Simulation summary

DFT-LDA predicts that (Nb, Li)-codoped rock-salt MgO (1 Nb and 3 Li replacing Mg, 16 formula units) (lowest arrangement found, stress-free, space group Fmm2, pseudocubic axes a ≤ b ≤ c) (remark: not checked against measurements; includes local shifts around the defects) has an average polar displacement of Mg along a of 0.000 angstrom, a polar displacement parallel to b averaged over magnesium sites of 0.006 angstrom, a mean polar off-centring of magnesium along the c axis of 0.006 angstrom and a polarization P from ionic displacements and formal charges of 1.2 μC/cm2.